DFT results

Calculations on Nb3Te (Pm-3n) with HSE12s+SOC yield a density of states within about 0.4 eV of the Fermi level of 0.446 states/eV per atom.
With DFT (PBEsol), we obtain for Al₄Eu₂NiPdZn₂ (Amm2) a density of states within about 0.4 eV of the Fermi level of 1.708 states/eV per atom, a spin polarisation near the Fermi level of 67.28 %, a shear modulus (Hill average) of 33.29 GPa, a Young's modulus (Hill average) of 87.81 GPa, a highest zone-centre vibration of the computed cell of 334.8 cm⁻¹ and a largest spin moment on one atom of 6.681 μB.
With r2SCAN meta-GGA, we obtain for Au4Mg3In5 (P-43m) a density of states within about 0.4 eV of the Fermi level of 0.356 states/eV per atom.
Calculations on Cu₂Ta (I4/mmm) with HSE06 hybrid DFT yield a density of states within about 0.4 eV of the Fermi level of 0.593 states/eV per atom and a highest zone-centre vibration of the computed cell of 217.5 cm⁻¹.
With DFT (PBEsol), we obtain for Cu₃Mg₃S₄Te₂ (P3m1) (at 2 GPa) a density of states within about 0.4 eV of the Fermi level of 0.522 states/eV per atom.
Calculations on C₆Si₅Ta (P3m1) with GFN1-xTB (tight binding) yield a density of states within about 0.4 eV of the Fermi level of 0.229 states/eV per atom.
With DFT (PBEsol), we obtain for ZrMn2Ti3Nb3Au3 (Cmm2) a density of states within about 0.4 eV of the Fermi level of 0.955 states/eV per atom, a spin polarisation near the Fermi level of -7.44 %, a highest zone-centre vibration of the computed cell of 258.5 cm⁻¹, a largest spin moment on one atom of 2.446 μB and an energy of mixing from MnTiNbAu and ZrTiNbAu in the P4mm structure of 33.21 meV/atom.
Calculations on NbPt₃S₈ (P-3m1) (on the lattice of NbSn3S8) with HISS+SOC yield a density of states within about 0.4 eV of the Fermi level of 0.266 states/eV per atom.
Calculations on CuNbZn₂ (Cmmm) with r²SCAN+SOC yield a density of states within about 0.4 eV of the Fermi level of 0.388 states/eV per atom.
With rSCAN, we obtain for HfIr3 (Pm-3m) a density of states within about 0.4 eV of the Fermi level of 0.677 states/eV per atom.
Calculations on Al₂AsIn₂N₃ (Pm) with r2SCAN meta-GGA yield a density of states within about 0.4 eV of the Fermi level of 0.117 states/eV per atom.
Calculations on Zr2Si2TeSe (P4mm) with HSE06 hybrid DFT yield a density of states within about 0.4 eV of the Fermi level of 0.134 states/eV per atom.
With DFT (PBEsol), we obtain for HfSbZn (P4/nmm) a density of states within about 0.4 eV of the Fermi level of 0.376 states/eV per atom and a highest zone-centre vibration of the computed cell of 190.2 cm⁻¹.
With r2SCAN meta-GGA, we obtain for ordered Ti₄FeZn₀.₅Cd₀.₅ (I4/mmm) a density of states within about 0.4 eV of the Fermi level of 0.704 states/eV per atom, a highest zone-centre vibration of the computed cell of 344.2 cm⁻¹ and an energy of mixing from Ti4FeZn and Ti4FeCd in the P4/mmm structure of 11.32 meV/atom.
With N12, we obtain for As₂CrHf (P-3m1) (-1% biaxial strain in the (0001) plane) a density of states within about 0.4 eV of the Fermi level of 0.588 states/eV per atom, a largest spin moment on one atom of 2.248 μB, an energy relative to the unstrained cell of 1.794 meV/atom and a mean in-plane stress, positive in tension of -1.652 GPa.
Calculations on CuGe2P3 (Cm) with AM05 yield a density of states within about 0.4 eV of the Fermi level of 0.110 states/eV per atom.
Calculations on CuPt3Al8 (Pm-3m) with DFT (PBEsol) yield a density of states within about 0.4 eV of the Fermi level of 0.376 states/eV per atom.
Calculations on B₄Co₆FeMn (Amm2) with rev-vdW-DF2 yield a density of states within about 0.4 eV of the Fermi level of 0.942 states/eV per atom, a spin polarisation near the Fermi level of -34.76 % and a largest spin moment on one atom of 2.412 μB.
Calculations on InNiRhY (Imm2) with r2SCAN meta-GGA yield a density of states within about 0.4 eV of the Fermi level of 0.664 states/eV per atom and a highest zone-centre vibration of the computed cell of 197.9 cm⁻¹.
Calculations on PtBiS (P213) with SCAN yield a density of states within about 0.4 eV of the Fermi level of 0.428 states/eV per atom.
With DFT (PBEsol), we obtain for Ca₅NbO₆ (C2/m) (+1.2% uniaxial strain along [100]) a density of states within about 0.4 eV of the Fermi level of 0.476 states/eV per atom, an energy relative to the unstrained cell of 1.094 meV/atom and a uniaxial stress, positive in tension of 2.321 GPa.
With DFT (PBEsol), we obtain for Ir4Ni (I4/m) a density of states within about 0.4 eV of the Fermi level of 1.160 states/eV per atom, a shear modulus (Hill average) of 191.8 GPa, a Young's modulus (Hill average) of 487.8 GPa, an elastic constant C11 of 569.9 GPa, an elastic constant C12 of 243.2 GPa and an elastic constant C13 of 259.8 GPa.
Calculations on HfNb2Ti3N6 (P312) (on the lattice of HfNb2Mo3N6) with PBEsol+SOC yield a density of states within about 0.4 eV of the Fermi level of 0.507 states/eV per atom.
Calculations on HgB2Si8N8 (P-3m1) with optPBE-vdW yield a density of states within about 0.4 eV of the Fermi level of 0.466 states/eV per atom.
With HISS, we obtain for In₃Pd₃Pt₃Sc₂Zr (Imm2) (-1% biaxial strain in the (100) plane) a density of states within about 0.4 eV of the Fermi level of 0.376 states/eV per atom, an energy relative to the unstrained cell of 2.707 meV/atom and a mean in-plane stress, positive in tension of -2.569 GPa.
With r²SCAN-L, we obtain for In2GaBSb2P2 (Pmm2) a density of states within about 0.4 eV of the Fermi level of 0.136 states/eV per atom.
With r2SCAN meta-GGA, we obtain for CaEuMg₂Sr₂ (I4/mmm) (remark: not the ground state) a density of states within about 0.4 eV of the Fermi level of 1.539 states/eV per atom, a spin polarisation near the Fermi level of 39.01 % and a largest spin moment on one atom of 7.107 μB.
With vdW-DF-C09, we obtain for ScSe (P63/mmc) a density of states within about 0.4 eV of the Fermi level of 0.695 states/eV per atom.
With DFT (PBEsol), we obtain for AsNSc₂ (P4/mmm) a density of states within about 0.4 eV of the Fermi level of 0.100 states/eV per atom, a shear modulus (Hill average) of 86.35 GPa, a Young's modulus (Hill average) of 209.7 GPa, a highest zone-centre vibration of the computed cell of 399.0 cm⁻¹, a Poisson's ratio (Hill average) of 0.214 and a longitudinal speed of sound in a polycrystal of 7.106 km/s.
Calculations on Ga₃La₄Si₅ (Cm) (on the lattice of Sc4Ga3Si5) with DFT (PBEsol) yield a density of states within about 0.4 eV of the Fermi level of 0.596 states/eV per atom.
With HSE06 hybrid DFT, we obtain for Y2ZnAl (Immm) a density of states within about 0.4 eV of the Fermi level of 0.466 states/eV per atom.
Calculations on CdPb₃Sn₂Te₆ (Amm2) with r²SCAN+SOC yield a density of states within about 0.4 eV of the Fermi level of 0.121 states/eV per atom.